First-principles data

With r2SCAN, we obtain for the (010) facet of Mo3U2Si4 (space group P2_1/c) (terminated by UMo over Si) a tensile surface stress τ averaged over in-plane directions of 2.1 N/m.

Calculations on the (001) facet of Sn4RuMg (space group I4/mcm) (terminated by half a layer of Mg over 2 Sn) with r2SCAN yield a tensile surface stress τ averaged over in-plane directions of 0.5 N/m.